Calculated properties

hexagonal Mg2Ni by revTPSS → density of states within about 0.4 eV of the Fermi level 0.495 states/eV per atom
ordered MgGe0.5Sn1.5O3 in No. 8, on the lattice of Mg2CdSn3O6 by HSE06 → mean electron mass 0.62 m_e
MoIr7 in No. 187, on the lattice of MoCo7 by PET-OMat-S (machine-learned potential) → bulk modulus 1090 GPa
TiVMn2S8 in No. 2, P-1 order with 67% unlike pairs by PBEsol+DMFT → largest lasting moment of a d shell in the paramagnet 2.936 μB, largest instantaneous moment of a d shell 3.206 μB
InGa6P4Sb3 in Cm by mTASK → median energy of the optical transitions 4.682 eV
VReFe4 in No. 216 by WC → net moment 0.87 μB/atom
Zr4NiPdGe2Si2 in Cm by r2SCAN → density 7.172 g/cm³, mean distance to the nearest neighbour 2.541 Å, lattice constant a 10.19 Å, lattice constant b 3.918 Å, lattice constant c 9.630 Å, β of the conventional cell 118.3 °
Hf2Nb2WC5 in No. 160 by TM → density of states within about 0.2 eV of the Fermi level 0.270 states/eV per atom
C8H20Cl4Se2Sn in P21/c by r2SCAN+D3(BJ) → mean electron mass 1.74 m_e
Ru2Si in Fm-3m by PBEsol+DMFT → largest lasting moment of a d shell in the paramagnet 0.192 μB, largest instantaneous moment of a d shell 1.516 μB, mass enhancement of the quasiparticles 1.272
CdAl4As2P2S in No. 6, -1.5% biaxial strain in the (001) plane by PBEsol → volume 21.7 Å³/atom
Ba2ZnAsBi in No. 11, -2% biaxial strain in the (010) plane by PBEsol → energy relative to the unstrained cell 4.751 meV/atom, mean in-plane stress, positive in tension -1.057 GPa
SnS2 in No. 14, -1% biaxial strain in the (100) plane by HSE06+D3 → theoretical smallest direct gap 3.058 eV, energy relative to the unstrained cell 0.749 meV/atom, mean in-plane stress, positive in tension -0.344 GPa; vs experiment: unstrained SnS2 (CdI2 type (C6), P-3m1): smallest direct gap 2.88 eV (direct transition, optical absorption)
AgInGa5 in No. 123 by HSE06 → energy of formation 0.07 eV/atom
UIr2Si2 in No. 129 by PBEsol+SOC (remark: not the ground state) → net moment 0.15 μB/atom
ordered Sn0.5Si0.5C6 in No. 160 by LDA → density of states within about 0.4 eV of the Fermi level 0.101 states/eV per atom